DFT results

Crystal, Space group, Case, Method, Electron-phonon resistivity at 300 K [μΩ cm]
tetragonal AlTiZr₂, I4/mmm, on the lattice of ScZr2Al, PBEsol, 53.0
TaTi2Mo3, P4/mmm, -, PBEsol, 22.8
SrIn2, Imma, -, r²SCAN, 42.7
tetragonal AlIn₂MgSr, I-4m2, -, PBEsol, 17.3
La2Pd2Si, Immm, -, PBEsol, 46.3
tetragonal AgLaSrY, P4mm, -, PBEsol, 76.3
Zr3C2, C2/m, on the lattice of Ti3C2, PBEsol, 25.2
monoclinic CN₃Nb₂Ti₂, P2/m, on the lattice of Nb2Mo2CN3, r²SCAN, 61.3
CaMgPd2Al2, P-3m1, -, PBEsol, 14.3
TiCuGaAl, Pmmm, -, PBEsol, 11.7
tetragonal ScYZn₂, P4/mmm, -, r²SCAN, 36.8
MAX-phase CGaTa₂, -, -, r²SCAN, 19.6